Computed values

1. initially bare NiAl(110), after adsorbing 17.3 H per nm², removal of one surface atom as AlH3(g), 0.92 nm² cell: rev-vdW-DF2//r2SCAN+rVV10 (remark: not checked against measurements; an upper bound) lowest removal energy found among the sites, with any ligands supplied by the surface 3.11 eV
2. AlN(10-10), with one F on each top Al and one H on each top N, after replacing 6.5 N per nm² by 3 F each, removal of one surface atom as AlF3(g), lateral cell area of 0.93 nm²: HSE06//r2SCAN+rVV10 (remark: not checked against measurements; a rebuilt layer, which a real surface needn't reach; an upper bound) lowest removal energy found among the sites, with any ligands supplied by the surface 2.91 eV
3. rearranged form of amorphous InGaZnO4 with OH, after adsorbing 3.4 HF per nm², removal of one surface atom as H2O(g), 1.16 nm² cell: r2SCAN+rVV10 (remark: not checked against measurements; a rebuilt layer, which a real surface needn't reach; an upper bound; one patch of a glass that a learned potential made) lowest removal energy found among the sites, with any ligands supplied by the surface 1.28 eV
4. initially clean Pt(111) after adsorption of 15.0 O atoms per nm², removal of one surface atom as Pt(g), lateral cell area of 0.80 nm²: r2SCAN+rVV10 (remark: not checked against measurements; a rebuilt layer, which a real surface needn't reach; an upper bound; r2SCAN+rVV10's magnetism here may be an artefact) lowest removal energy found among the sites, with any ligands supplied by the surface 6.87 eV
5. initially bare Ir(111), after adsorbing 7.9 Br per nm², removal of one surface atom as IrBr(g), 0.76 nm² cell: r2SCAN+rVV10 (remark: not checked against measurements; an upper bound) lowest removal energy found among the sites, with any ligands supplied by the surface 7.12 eV
6. initially clean Ru(0001) after adsorption of 11.9 Br atoms per nm², removal of one surface atom as RuBr3(g), lateral cell area of 0.76 nm²: rev-vdW-DF2//r2SCAN+rVV10 (remark: not checked against measurements; a rebuilt layer, which a real surface needn't reach; an upper bound) lowest removal energy found among the sites, with any ligands supplied by the surface 2.32 eV
7. fluorinated (0001) surface of wurtzite ZnO (initial bridging F coverage 5.6 nm⁻²) at an adsorbed HF coverage of 3.7 nm⁻², removal of one surface atom as H2O(g), lateral cell area of 1.08 nm²: RPBE//r2SCAN+rVV10 (remark: not checked against measurements; a rebuilt layer, which a real surface needn't reach; an upper bound; the polar slab has an unscreened field) lowest removal energy found among the sites, with any ligands supplied by the surface 1.39 eV
8. GaAs(110) slab with 2.2 HF per nm² adsorbed on its originally bare surface, removal of one surface atom as GaF3(g), lateral cell area of 1.35 nm²: RPBE//r2SCAN+rVV10 (remark: not checked against measurements; an upper bound) lowest removal energy found among the sites, with any ligands supplied by the surface 2.20 eV